At the PET-MAD-S 1.6 (machine-learned potential) level, the beta-mercury sulfide(110) surface (film thickness 4.2 Å) shows a surface formation energy of 0.20 J m⁻².
At the HSE06@PBE level, the ordered BiSbS₁.₅Te₁.₅(010) surface (Cm, no. 8) (film thickness 4.1 Å) shows an ionisation energy of 5.38 eV.
At the RPBE level, Ti₂PbSrO₆ (I-42m, no. 121) (remark: doubtful) shows an average volume per atom of 12.7 A^3/atom.
According to r2SCAN+rVV10, AcLa (P4/mmm, no. 123) has a theoretical band gap of 0.00 eV.
According to PET-OMAD-S (machine-learned potential), the ordered NbAs₀.₅P₀.₅(010) surface (Pc, no. 7) (film thickness 14.3 Å) has a surface formation energy of 1.98 J m⁻².
According to optB88-vdW, the MoTa(100) surface (Cmmm, no. 65) (film thickness 11.2 Å) has an E_vac − EF of 4.20 eV.
At the PBE level, Co-site Zn (next to 6 Co, 1 Ge and 6 Si) in ordered CoGe₀.₂₅Si₀.₇₅ (R3, no. 146) (1 out of 16) shows a lattice parameter along the a axis of 6.363 Å, a c-axis length of 7.892 Å, a mean dopant–neighbour distance over the 13 closest atoms of 2.626 Å and a relative change in volume per atom of 1.807 %.
According to HSE06, an isolated sheet of Bi₂PbTe₄ (R3m, no. 160) (thickness 1 layer) (remark: doubtful: the step to a band edge, which was taken from another method's bands, may not hold here) has a theoretical lowest direct band-gap energy E_dir of 0.387 eV.
At the LDA level, ordered YGaAl₀.₅In₀.₅N₃ (P1, no. 1) shows an E_f of -1.17 eV atom⁻¹.
According to PBEsol, the rock-salt tantalum carbide(110) surface (Fm-3m, no. 225) (film thickness 7.8 Å) has a theoretical band gap of 0.00 eV.
At the LDA level, IrCo₃Mn₄Si₄ (Pm, no. 6) shows a density of 8.479 g cm⁻³, a mean nearest-neighbour (NN) spacing of 2.280 Å, a lattice parameter along the a axis of 5.568 Å, a cell parameter along the b axis of 3.615 Å, a c-axis length of 6.822 Å and an angle between the a and c axes of the conventional cell of 90.65 °.
According to HSE06, the (11-20) surface of Al2NP (R3m) (10.3 Å film) has an ionisation energy of 5.33 eV.